Simulation summary

formula  space group  system  functional  result
Co$_{3}$FePd$_{2}$(11$\bar{2}$0) surface  P$\bar{3}$m1, #164  7.8 Å film  DFT (PBEsol)  magnetic moment 1.45 μB/atom
Ca$_{3}$La$_{2}$  R$\bar{3}$m, #166  neutral antisite La on the Ca sublattice (LaCa) (next to 12 Ca), 35-atom cell  OFR2  DOS within ~0.4 eV of E$_{F}$ 1.428 states/eV per atom